First-principles data

Formula & Space group & System & Theory & Remark & Refractive index (RI) & Optical anisotropy Δn & experiment \\
\hline
green phase Er211 & - & - & revPBE & of the electrons alone, at long wavelengths & 2.49 & 0.501 & - \\
pyrite iron disulfide & Pa$\bar{3}$, No. 205 & using the r²SCAN-relaxed structure & r2SCAN with independent particles and HSE06's gap, at 589 nm & - & 3.78 & 0.000 & refractive index = 2.5 (pyrite type, at 496 nm) \\